{"compound": "lithium lead antimonide LiPbSb", "space_group": "P4/nmm, #129", "method": "HSE06", "remark": "doubtful: the k-points may have missed a band edge, or a crossing of bands", "computed energy band gap [eV]": 0.47}
{"compound": "intermetallic NbNi3", "space_group": "Pmmn, #59", "system": "[010] axis strained uniaxially by -1%", "method": "GGA-PBEsol", "mean density of states in a window of roughly ±0.2 eV centred on EF [states/eV per atom]": 0.643, "strain-induced change in total energy [meV/atom]": 1.176, "uniaxial stress σ (positive in tension) [GPa]": -3.276}
{"compound": "Sc3C", "space_group": "R-3m", "method": "MACE-MPA-0 (machine-learned potential)", "c44 [GPa]": 18.20, "VRH Poisson's ratio": 0.278}
{"compound": "CdSnTeO6", "space_group": "P312", "method": "HSE06", "cell volume per atom [Å3/atom]": 13.0}
{"compound": "Zr3S5Te", "space_group": "P3m1, #156", "system": "[11-20] axis strained uniaxially by -1.5%", "method": "r2SCAN+D3(BJ)", "mean density of states in a window of roughly ±0.2 eV centred on EF [states/eV per atom]": 0.197, "strain-induced change in total energy [meV/atom]": 2.091, "uniaxial stress σ (positive in tension) [GPa]": -1.757}
{"compound": "LaPdAu2", "space_group": "R3m", "method": "SevenNet-l3i5 (machine-learned potential)", "formation enthalpy [eV/atom]": -0.70}
{"compound": "intermetallic MoPt3Al2", "space_group": "P4/mmm, #123", "method": "SevenNet-l3i5 (machine-learned potential)", "lowest zone-center optical phonon frequency (negative if imaginary) [cm⁻¹]": 38.27}
{"compound": "Hf2PbSiO8", "space_group": "Cmm2", "method": "GGA-PBEsol", "formation enthalpy [eV/atom]": -2.56}
{"compound": "HfNH", "space_group": "F-43m, #216", "method": "HSE06", "remark": "doubtful; without LO-TO splitting", "highest Γ-point phonon frequency [cm⁻¹]": 1201}
{"compound": "Al2B3N5", "space_group": "Imm2", "method": "HSE06+BSE", "index of refraction n at a wavelength of 589 nm accounting for electron-hole attraction": 2.193}
{"compound": "intermetallic MnCu4In", "space_group": "F-43m, #216", "system": "ε = +3% along [110], all other strain components zero", "method": "PET-OMat-S (machine-learned potential)", "lowest zone-center optical phonon frequency (negative if imaginary) [cm⁻¹]": 61.41}
{"compound": "Ag8SF6", "space_group": "R-3, #148", "method": "PET-MAD-S 1.6 (machine-learned potential)", "remark": "without LO-TO splitting", "highest Γ-point phonon frequency [cm⁻¹]": 346}